ScPd₄In₃ (I4/mmm)
functional: r²SCAN
average QTAIM charge of Sc: 1.64 e
average QTAIM charge of Pd: -0.79 e
average QTAIM charge of In: 0.51 e

CsCaUBr6 (P-31c)
functional: r2SCAN+U
average QTAIM charge of Cs: 0.89 e
average QTAIM charge of Ca: 1.57 e
average QTAIM charge of U: 2.03 e
average QTAIM charge of Br: -0.75 e

CaLaPd₂ (P4/mmm)
functional: r²SCAN
average QTAIM charge of Ca: 1.35 e
average QTAIM charge of La: 1.38 e
average QTAIM charge of Pd: -1.37 e

Y₂Ni₄RuGe₃ (P4̄m2)
functional: r²SCAN
average QTAIM charge of Y: 1.76 e
average QTAIM charge of Ni: -0.46 e
average QTAIM charge of Ru: -0.42 e
average QTAIM charge of Ge: -0.42 e

Mg₂Pt₂Ga (C2/c)
functional: r²SCAN
average QTAIM charge of Mg: 1.61 e
average QTAIM charge of Pt: -1.75 e
average QTAIM charge of Ga: 0.27 e

ZnAuO₂ (R3̄m)
functional: r²SCAN
average QTAIM charge of Zn: 1.43 e
average QTAIM charge of Au: 0.64 e
average QTAIM charge of O: -1.04 e

SmPdSb₂ (P4/nmm)
functional: r²SCAN
average QTAIM charge of Sm: 1.57 e
average QTAIM charge of Pd: -0.61 e
average QTAIM charge of Sb: -0.48 e

YPd₄AuAl₂ (I4/mmm)
functional: r²SCAN
average QTAIM charge of Y: 1.78 e
average QTAIM charge of Pd: -1.20 e
average QTAIM charge of Au: -0.78 e
average QTAIM charge of Al: 1.91 e

K₂Li₂ThS₄ (C2/m)
functional: r²SCAN
average QTAIM charge of K: 0.83 e
average QTAIM charge of Li: 0.87 e
average QTAIM charge of Th: 2.35 e
average QTAIM charge of S: -1.44 e

BaNiAs₂ (Cmcm)
functional: r²SCAN
average QTAIM charge of Ba: 1.27 e
average QTAIM charge of Ni: 0.00 e
average QTAIM charge of As: -0.64 e

NH₄Li(NH₃)₄PNH₂S₃·NH₃ (P1̄)
functional: r2SCAN+rVV10
average QTAIM charge of Li: 0.89 e
average QTAIM charge of P: 2.14 e
average QTAIM charge of N: -1.25 e
average QTAIM charge of H: 0.41 e
average QTAIM charge of S: -0.98 e

Ba₂MoN₃ (Cmce)
functional: r²SCAN
average QTAIM charge of Ba: 1.37 e
average QTAIM charge of Mo: 1.91 e
average QTAIM charge of N: -1.55 e

FeNi4Pt7 (P-1)
functional: r²SCAN
average QTAIM charge of Fe: 0.94 e
average QTAIM charge of Ni: 0.40 e
average QTAIM charge of Pt: -0.36 e

ordered Ba₃PBr₁.₅Cl₀.₅ (C2/m)
functional: r2SCAN+rVV10
average QTAIM charge of Ba: 1.28 e
average QTAIM charge of P: -1.96 e
average QTAIM charge of Br: -0.93 e
average QTAIM charge of Cl: -0.97 e

Fr2Na3Br5 (C2/m)
functional: r2SCAN+rVV10
average QTAIM charge of Fr: 0.84 e
average QTAIM charge of Na: 0.88 e
average QTAIM charge of Br: -0.86 e

BaC₂O₄ (P1̄)
functional: r²SCAN
average QTAIM charge of Ba: 1.71 e
average QTAIM charge of C: 1.74 e
average QTAIM charge of O: -1.30 e